First-principles data

* Ag2MnGeS4 in I-4: r²SCAN vibrational free energy (50 K) 33 meV/atom, vibrational free energy (100 K) 28 meV/atom, vibrational free energy (200 K) 6 meV/atom, vibrational free energy (298 K) -26 meV/atom, vibrational free energy (600 K) -166 meV/atom, vibrational free energy (1000 K) -410 meV/atom
* CaMg4S5 in C2/m: r²SCAN vibrational free energy (50 K) 41 meV/atom, vibrational free energy (100 K) 39 meV/atom, vibrational free energy (200 K) 27 meV/atom, vibrational free energy (298 K) 5 meV/atom, vibrational free energy (600 K) -105 meV/atom, vibrational free energy (1000 K) -310 meV/atom
* Mg3VO4 in Cmmm: r2SCAN+U vibrational free energy (50 K) 72 meV/atom, vibrational free energy (100 K) 71 meV/atom, vibrational free energy (200 K) 67 meV/atom, vibrational free energy (298 K) 55 meV/atom, vibrational free energy (600 K) -15 meV/atom, vibrational free energy (1000 K) -163 meV/atom
* BaLaBiNiO6 in P1: r2SCAN+U vibrational free energy (50 K) 51 meV/atom, vibrational free energy (100 K) 49 meV/atom, vibrational free energy (200 K) 36 meV/atom, vibrational free energy (298 K) 15 meV/atom, vibrational free energy (600 K) -90 meV/atom, vibrational free energy (1000 K) -286 meV/atom